## lead zirconate [R-3c]
r2SCAN shifted to the HSE06 gap+SOC results
refractive index at long wavelengths: 2.42
electronic permittivity: 5.88
refractive index at 589 nm: 2.54
birefringence at long wavelengths: 0.037
birefringence at 589 nm: 0.039
Abbe number: 16
experiment: PbZrO3 (Pbam): refractive index 2.16 (at 589 nm, least principal value), electronic permittivity 4.8

## Na3PaNb2N6 [C2/m]
r2SCAN shifted to the HSE06 gap results
refractive index at long wavelengths: 2.79
electronic permittivity: 7.80
refractive index at 589 nm: 3.14
birefringence at long wavelengths: 0.722
birefringence at 589 nm: 0.983
onset of direct absorption at 1 per μm: 2.64 eV

## CsGaHP3O10 [P2/c]
r2SCAN shifted to the HSE06 gap results
refractive index at long wavelengths: 1.55
electronic permittivity: 2.41
refractive index at 589 nm: 1.56
birefringence at long wavelengths: 0.024
birefringence at 589 nm: 0.025
Abbe number: 81

## NaPtUS3 [Cmcm]
r2SCAN shifted to the HSE06 gap results
refractive index at long wavelengths: 3.20
electronic permittivity: 10.2
refractive index at 589 nm: 2.76
birefringence at long wavelengths: 0.903
birefringence at 589 nm: 0.092
onset of direct absorption at 1 per μm: 1.26 eV

## PbCdIn2Br6 [P4mm]
r2SCAN+rVV10 shifted to the HSE06 gap results
refractive index at long wavelengths: 2.11
electronic permittivity: 4.45
refractive index at 589 nm: 2.23
birefringence at long wavelengths: 0.008
birefringence at 589 nm: 0.002
Abbe number: 12

## CsMnMoCl6 [P312]
r2SCAN+U+rVV10 shifted to the HSE06 gap results
refractive index at long wavelengths: 1.74
electronic permittivity: 3.01
refractive index at 589 nm: 1.77
birefringence at long wavelengths: 0.010
birefringence at 589 nm: 0.013
Abbe number: 31

## BaAg4Te3 [P4/mmm]
r2SCAN+rVV10 shifted to the HSE06 gap results
refractive index at long wavelengths: 3.22
electronic permittivity: 10.4
refractive index at 589 nm: 3.95
birefringence at long wavelengths: 0.310
birefringence at 589 nm: 1.375
onset of direct absorption at 1 per μm: 1.11 eV

## Ca2SiSe4 [Pnma]
r2SCAN+rVV10 shifted to the HSE06 gap results
refractive index at long wavelengths: 2.20
electronic permittivity: 4.86
refractive index at 589 nm: 2.30
birefringence at long wavelengths: 0.049
birefringence at 589 nm: 0.058
Abbe number: 17

## Mg3Al14O24 [Cm]
r2SCAN shifted to the HSE06 gap results
refractive index at long wavelengths: 1.67
electronic permittivity: 2.80
refractive index at 589 nm: 1.69
birefringence at long wavelengths: 0.007
birefringence at 589 nm: 0.007
Abbe number: 81

## Ra2ScUO6 [Fm-3m]
r2SCAN+U shifted to the HSE06 gap results
refractive index at long wavelengths: 2.04
electronic permittivity: 4.16
refractive index at 589 nm: 2.08
Abbe number: 37
onset of direct absorption at 1 per μm: 5.34 eV
computed onset above band gap: 1.31 eV

## CsZn4SbO7 [P63mc]
r2SCAN shifted to the HSE06 gap results
refractive index at long wavelengths: 1.96
electronic permittivity: 3.86
refractive index at 589 nm: 2.04
birefringence at long wavelengths: 0.011
birefringence at 589 nm: 0.014
Abbe number: 13

## SrIr2As2 [P3221]
r2SCAN shifted to the HSE06 gap results
refractive index at long wavelengths: 5.86
electronic permittivity: 34.3
refractive index at 589 nm: 4.25
birefringence at long wavelengths: 0.562
birefringence at 589 nm: 1.310
onset of direct absorption at 1 per μm: 0.51 eV

## C14H4N4O2S2 [P21/c]
r2SCAN+rVV10 shifted to the HSE06 gap results
refractive index at long wavelengths: 2.17
electronic permittivity: 4.71
refractive index at 589 nm: 2.45
birefringence at long wavelengths: 0.720
birefringence at 589 nm: 0.963
onset of direct absorption at 1 per μm: 2.62 eV

## anti-Ruddlesden–Popper Ca4As2O [I4/mmm]
r2SCAN shifted to the HSE06 gap results
refractive index at long wavelengths: 2.60
electronic permittivity: 6.74
refractive index at 589 nm: 2.97
birefringence at long wavelengths: 0.082
birefringence at 589 nm: 0.259
onset of direct absorption at 1 per μm: 2.21 eV

## La3BiO4Br4 [Pmm2]
r2SCAN+rVV10 shifted to the HSE06 gap results
refractive index at long wavelengths: 2.15
electronic permittivity: 4.62
refractive index at 589 nm: 2.21
birefringence at long wavelengths: 0.071
birefringence at 589 nm: 0.075
Abbe number: 27

## LiAgZn2F6 [C2/c]
r2SCAN shifted to the HSE06 gap results
refractive index at long wavelengths: 1.46
electronic permittivity: 2.13
refractive index at 589 nm: 1.47
birefringence at long wavelengths: 0.007
birefringence at 589 nm: 0.008
Abbe number: 58

## Nd2(C2O4)3·6H2O [P-1]
r2SCAN+rVV10 shifted to the HSE06 gap results
refractive index at long wavelengths: 1.61
electronic permittivity: 2.59
refractive index at 589 nm: 1.63
birefringence at long wavelengths: 0.048
birefringence at 589 nm: 0.049
Abbe number: 53

## C3H12Ga2N2Se7 [P21]
r2SCAN+rVV10 shifted to the HSE06 gap results
refractive index at long wavelengths: 2.21
electronic permittivity: 4.87
refractive index at 589 nm: 2.34
birefringence at long wavelengths: 0.296
birefringence at 589 nm: 0.368
onset of direct absorption at 1 per μm: 2.70 eV

## Rb2Rh(IO3)6 [R-3]
r2SCAN shifted to the HSE06 gap results
refractive index at long wavelengths: 2.08
electronic permittivity: 4.33
refractive index at 589 nm: 2.18
birefringence at long wavelengths: 0.018
birefringence at 589 nm: 0.007
onset of direct absorption at 1 per μm: 1.75 eV

## C6H8N2O3 [P-1]
r2SCAN+rVV10 shifted to the HSE06 gap results
refractive index at long wavelengths: 1.70
electronic permittivity: 2.88
refractive index at 589 nm: 1.75
birefringence at long wavelengths: 0.433
birefringence at 589 nm: 0.521
Abbe number: 17

## Rb3K5Cl8 [R-3m]
r2SCAN+rVV10 shifted to the HSE06 gap results
refractive index at long wavelengths: 1.54
electronic permittivity: 2.39
refractive index at 589 nm: 1.56
birefringence at long wavelengths: 0.000
birefringence at 589 nm: 0.000
Abbe number: 51

## MnTi3O8 [P63mc]
r2SCAN+U shifted to the HSE06 gap results
refractive index at long wavelengths: 2.36
electronic permittivity: 5.56
refractive index at 589 nm: 2.48
birefringence at long wavelengths: 0.106
birefringence at 589 nm: 0.101
Abbe number: 15

## gadolinium iodide [R-3]
r2SCAN+rVV10 shifted to the HSE06 gap results
refractive index at long wavelengths: 2.02
electronic permittivity: 4.09
refractive index at 589 nm: 2.09
birefringence at long wavelengths: 0.025
birefringence at 589 nm: 0.032
Abbe number: 21

## RbYMgBr6 [P-31c]
r2SCAN+rVV10 shifted to the HSE06 gap results
refractive index at long wavelengths: 1.73
electronic permittivity: 3.00
refractive index at 589 nm: 1.77
birefringence at long wavelengths: 0.017
birefringence at 589 nm: 0.020
Abbe number: 33